r2SCAN predicts that dissolved Cu in orthorhombic IrSi [Pnma] (rich limits set by the pure elements or spontaneous vacancies, ignoring other compounds) (remark: this method missed its lab check; this route is in doubt) has an equilibrium activation energy of diffusion by Ir vacancies, from its most stable site (Ir-rich) of 4.94 eV and an equilibrium activation energy of diffusion by Ir vacancies, from its most stable site (Si-rich) of 3.48 eV.